DFT results

r2SCAN+rVV10 predicts that niobium incorporated on the indium sublattice in ordered In0.75Al0.25As (P-43m) (an ordered alloy) has a shortest Nb–As bond length, q = +2 of 2.50 Å, a distance of the Nb atom from the lattice site, charge +2 of 0.02 Å, a shortest Nb–As bond length, q = +1 of 2.54 Å, a distance of the Nb atom from the lattice site, charge +1 of 0.01 Å, a shortest Nb–As bond length, q = 0 of 2.57 Å and a distance of the Nb atom from the lattice site, charge 0 of 0.01 Å. hybrid DFT (HSE06) gives niobium incorporated on the aluminum sublattice in ordered Ga0.875Al0.125As (F-43m) (an ordered alloy) a shortest Nb–As bond length, q = +1 of 2.50 Å, a distance of the Nb atom from the lattice site, charge +1 of 0.07 Å, a shortest Nb–As bond length, q = 0 of 2.52 Å and a distance of the Nb atom from the lattice site, charge 0 of 0.03 Å.